| crystal | case | method | remark | O 1s binding energy (referenced to the vacuum level of the adsorbate-free surface, calibrated to one measured line) [eV] | ΔEB(O 1s) relative to the substrate line [eV] | initial-state contribution to the O 1s core-level shift relative to the substrate peak [eV] | core-hole screening contribution to the O 1s BE shift relative to the substrate signal [eV] |
|---|---|---|---|---|---|---|---|
| monoclinic HfO2(001) after amination, with bridge-bonded NH2 at 3.8 nm⁻² and bridge-bonded OH at 3.8 nm⁻² | surface O atom (bonded to H and 2 Hf; donating an H bond to O; 0.4 Å below the adsorbate-free surface's top heavy atom) beside reacted ClF3 (split into ClF (with no bond to the surface) and 2 × F (on Hf)), areal coverage of 0.95 per square nanometer | r²SCAN ΔSCF on r²SCAN+rVV10 geometries | its lab check passed, but had no case like this; the surface is metastable, as it has a lower form; other products may be lower | 535.93 | 1.22 | 0.31 | 0.91 |